## gaseous MoCl4(NEt2), name: tetrachloro(diethylamido)molybdenum
ωB97X-D3(BJ) results
largest Cl-Mo-N angle: 117 degrees